Calculations on the titanium indium silicide Ti₃InSi₂ in P4/mmm, no. 123 (keeping the Ti₃InAl₂ lattice) with vdW-DF3-opt1 yield a density of states N(E) averaged over approximately EF ± 0.2 eV of 0.709 states/eV per atom. With TPSS, we obtain for intermetallic Ta₄AlW₅ in P4/mmm, no. 123 ((001) biaxial strain, ε = +1%) a density of states N(E) averaged over approximately EF ± 0.2 eV of 0.690 states/eV per atom, an E_strained − E_unstrained of 3.915 meV atom⁻¹ and an average of the two in-plane principal stresses (tension taken as positive) of 4.115 GPa.